DFT results

Mo3W2Ta4(110) surface in No. 139
functional: DFT (r2SCAN)
remark: on (110), with the saddle 0.37 eV below the gas
H2O dissociation barrier starting from the gas-phase molecule at the r2SCAN level: 0.00 eV

NiGdSi2(131) surface in No. 63
functional: DFT (r2SCAN)
remark: on (131), with the saddle 0.42 eV below the gas
H2O dissociation barrier starting from the gas-phase molecule at the r2SCAN level: 0.00 eV

MgHf3N4 in Pm-3m, (100) surface
functional: DFT (r2SCAN)
remark: on the MgHfN2 side of (100), with the saddle 0.75 eV below the gas
H2O dissociation barrier starting from the gas-phase molecule at the r2SCAN level: 0.00 eV

CoMgSi2(010) surface in No. 63
functional: DFT (r2SCAN)
remark: on (010), with the saddle 0.67 eV below the gas
H2O dissociation barrier starting from the gas-phase molecule at the r2SCAN level: 0.00 eV

AgCu7(110) surface in No. 225
functional: DFT (r2SCAN)
remark: on (110), next to Cu
H2O dissociation barrier starting from the gas-phase molecule at the r2SCAN level: 0.72 eV
dissociation barrier of adsorbed H2O (r2SCAN): 1.12 eV
ETS(H2O dissociation, r²SCAN): 0.715 eV
E_ads(dissociated H2O, adjacent fragments, r2SCAN): -0.64 eV

Nb6InBi in Pm-3, (211) surface
functional: DFT (r2SCAN)
remark: on (211), with the saddle 0.60 eV below the gas
H2O dissociation barrier starting from the gas-phase molecule at the r2SCAN level: 0.00 eV

famatinite In0.25Ga0.75As(102) surface
functional: DFT (r2SCAN)
remark: on (102), with the saddle 0.07 eV below the gas
H2O dissociation barrier starting from the gas-phase molecule at the r2SCAN level: 0.00 eV

Sn6Co4Sm(001) surface in No. 121
functional: DFT (r2SCAN)
remark: on (001), with the saddle 0.22 eV below the gas
H2O dissociation barrier starting from the gas-phase molecule at the r2SCAN level: 0.00 eV

MgSc2O(10-14) surface in No. 166
functional: DFT (r2SCAN)
remark: on (10−14), with the saddle 0.73 eV below the gas
H2O dissociation barrier starting from the gas-phase molecule at the r2SCAN level: 0.00 eV

InPt2Tb(10-12) surface in No. 194
functional: DFT (r2SCAN)
remark: on (10−12), with the saddle 0.76 eV below the gas
H2O dissociation barrier starting from the gas-phase molecule at the r2SCAN level: 0.00 eV

LiIr4Al3 in I4/mmm, (100) surface
functional: DFT (r2SCAN)
remark: on (100), with the saddle 0.21 eV below the gas
H2O dissociation barrier starting from the gas-phase molecule at the r2SCAN level: 0.00 eV

Nb2TaB4(112) surface in No. 71
functional: DFT (r2SCAN)
remark: on (112), with the saddle 0.44 eV below the gas
H2O dissociation barrier starting from the gas-phase molecule at the r2SCAN level: 0.00 eV

Sr2NiRh3 in R-3m, (0001) surface
functional: DFT (r2SCAN)
remark: on (0001), with the saddle 0.76 eV below the gas
H2O dissociation barrier starting from the gas-phase molecule at the r2SCAN level: 0.00 eV

Mn5B3(001) surface in No. 140
functional: DFT (r2SCAN)
remark: on (001), with the saddle 0.27 eV below the gas
H2O dissociation barrier starting from the gas-phase molecule at the r2SCAN level: 0.00 eV

SnCoZr(11-21) surface in No. 189
functional: DFT (r2SCAN)
remark: on the ZrCo side of (11−21), with the saddle 0.52 eV below the gas
H2O dissociation barrier starting from the gas-phase molecule at the r2SCAN level: 0.00 eV

Fe2Ni5Ga in P4/mmm, (112) surface
functional: DFT (r2SCAN)
remark: on (112), O next to Fe, H to Fe and Ni
H2O dissociation barrier starting from the gas-phase molecule at the r2SCAN level: 0.16 eV
dissociation barrier of adsorbed H2O (r2SCAN): 0.74 eV
ETS(H2O dissociation, r²SCAN): 0.16 eV